Calculated properties

According to r2SCAN+rVV10, from the optical spectrum, tetragonal Bi<sub>5</sub>F (I-4m2) has a plasma energy of the free electrons of 7.91 eV.

According to r2SCAN, from the optical spectrum, tetragonal SnIn<sub>4</sub>Mg<sub>4</sub> (I4/mmm) has a plasma energy of the free electrons of 7.83 eV.